Calculations on trigonal PbF₂ (lead fluoride) [P3̄m1] with r2SCAN+rVV10 yield an ε(0) of 51.4. In the lab, PbF2 (phase not stated) shows a static permittivity of 26.3 (298 K).
Calculations on rutile-type ZrO2 [P42/mnm] with PBEsol yield an ε(0) of 36.7. Experimentally, ZrO2 (phase not stated) has a static permittivity of 25.
With r²SCAN, we obtain for CaMoN2 [P63/mmc] an ε(0) of 16.8.
Calculations on tetragonal SrLaAlO₄ (strontium lanthanum aluminate) [I4mm] with r²SCAN yield an ε(0) of 19.7. Measurements on SrLaAlO4 (I4/mmm) find a static permittivity of 17.
Calculations on monoclinic TeCl [C2/m] with r2SCAN+D4 yield an ε(0) of 48.4.
Calculations on double perovskite Ca₂InNbO₆ with r²SCAN yield an ε(0) of 26.7. Experiment gives Ca(In0.5Nb0.5)O3 (alloy, perovskite) a static permittivity of 30 (ceramic, microwave frequency).
With r²SCAN, we obtain for monoclinic BiGaO₃ [Pc] an ε(0) of 15.9.
Calculations on TaNbO5 [P-1] with r2SCAN+D4 yield an ε(0) of 34.3.
Calculations on monoclinic Li₄CuSbO₅ [C2/m] with r²SCAN yield an ε(0) of 11.1.
Calculations on ZrPtSn [F-43m] with r²SCAN yield an ε(0) of 19.7.
Calculations on monoclinic Cd₂SbP₂I [C2/c] with r2SCAN+rVV10 yield an ε(0) of 14.9.
Calculations on monoclinic Rb₂ZrSnTe₄ [C2/c] with r2SCAN+rVV10 yield an ε(0) of 16.1.